1. interstitial O at the Σ3 (112)[1-10] symmetric tilt grain boundary in rock-salt TiN, one solute atom per 0.88 nm²: DFT-r2SCAN (remark: not checked against measurements) segregation energy from an interstitial site in bulk TiN (negative if bound) (most stable site) -5.61 eV